* (101)-oriented α-cristobalite SiO2 with surface chlorine at an areal density of 4.9 × 10¹⁴ cm⁻², one impact of a neutral 25 eV Ar atom, normal incidence, impact parameter 1.52 Å to Cl (1.5 Å above the top) and 1.48 Å to Si (0.5 Å below the top), slab at 0 K: r2SCAN molecular dynamics (remark: one trajectory, not a mean) max. Ar depth relative to the highest host atom (positive below, negative above) 2.97 Å, minimum projectile–Cl distance along the trajectory 1.95 Å, minimum projectile–O distance along the trajectory 2.07 Å, minimum projectile–Si distance along the trajectory 2.22 Å, maximum Si recoil energy in the slab 1.45 eV, maximum O recoil energy in the slab 2.20 eV
* Cu (Fm-3m, No. 225), cleavage fracture on a (100) plane decorated with Pd_Cu substitutional defects, Γ_Pd = 3.92 nm⁻² (1 per 4 primitive 2D cells), cell charge q = 0, cleaved between atomic planes spaced by 1.79 Å: r²SCAN (remark: not checked against measurements) change in the work of rigid separation from the pure host value, per palladium atom -0.06 eV, critical cleavage stress σ_c for rigid separation 23.7 GPa, relative change in maximum cleavage stress compared with the pristine crystal 0.5 %
* 4H-SiC(0001) surface with each topmost Si atom terminated by one H atom, etch step (*C)2SiF2 + HF(g) + H2O(g) → (*C)SiF3 + *CH + H2O(g) (HF breaking the Si-C back bond, with H2O as the proton's relay; once the site has reacted with 1 HF), 0.98 nm² supercell: rev-vdW-DF2//r2SCAN+rVV10 (remark: not checked against measurements; on the hexagonally stacked one of this polytype's two terraces; other bonds change too) energy of reaction for infinitely separated reactants and products -0.56 eV, adsorbed product complex energy with respect to the isolated reactants -0.69 eV
* antipolar orthorhombic (Pbca) HfO2 with Mg on 6.25% of the cation sites and W on 6.25% of the cation sites, stress-free, one quasi-random Hf28Mg2W2O64 cell: r2SCAN+rVV10 (remark: not checked against measurements) shortest pseudocubic lattice parameter 4.972 Å, intermediate axis length of the pseudocubic unit cell 5.036 Å, max(a_pc, b_pc, c_pc) 5.200 Å
* amorphous In-Ga oxide (In:Ga = 3:1), Ga atom (neighbours O at 1.81, 1.87 and 1.87 Å; H at 1.56 Å; nearest metal Ga at 3.04 Å; 1.56 Å from the defect) at an O vacancy holding one H (charge -1; as H on metal; the missing O was bonded to 2 In and 2 Ga; nearest metals Ga at 1.8 Å, In at 2.3 Å, In at 2.6 Å, Ga at 3.4 Å and Ga at 3.5 Å): HSE06 on r2SCAN geometries (remark: such values missed their lab check; a learned potential made the glass; the structure isn't a minimum in HSE06; it may ionize in a larger cell; metals trap two of the electrons, and in HSE06 such forms are almost never as stable as charge +1; includes a lasting rearrangement of the glass) ⁷¹Ga QCC (C_Q) 20.6 MHz, asymmetry parameter of the nuclear quadrupole interaction 0.68
* the gas-phase ligand exchange Nb(C2H5)F4 + Zn(C2H5)2 → Nb(C2H5)2F3 + Zn(C2H5)F: ωB97X-D3(BJ) S(TS) − S(separated reactants) at 298 K and 1 bar on the singlet spin surface -192.2 J/(mol K), zero-point energy of the singlet transition state relative to the separated reactants 1.2 kJ mol⁻¹
* a-Ga-Zn-O (cation ratio Ga:Zn = 5:1), O atom (bonded to 4 Ga; 2.78 Å from the defect) at an O vacancy holding one H (charge +1; as H on metal; the missing O was bonded to 3 Ga; nearest metals Ga at 1.7 Å, Ga at 2.3 Å, Ga at 2.5 Å, Ga at 2.9 Å and Ga at 3.3 Å): r²SCAN (remark: not checked against measurements; a learned potential made the glass; without the cell's charged background, about 0.2 eV higher per unit of positive charge; with the core hole its sign may differ) initial-state oxygen 1s core-electron binding energy minus its mean value in the film without defects 0.18 eV, defect-induced initial-state shift in the O 1s binding energy of the same atom 0.23 eV
* bare monoclinic HfO2(001) substrate, ordered monolayer of the alcohol C10H5F17O (R-OH → RO* + H*, R = 1H,1H,2H,2H-perfluorodecyl, H* on a surface anion), 2.53 × 10¹⁴ molecules/cm², 2 per cell: rev-vdW-DF2 (remark: this kind of calculation missed its lab check; such changes were mostly too negative; the surface may rebuild to a lower form) coating-induced vacuum level shift without band bending -0.85 eV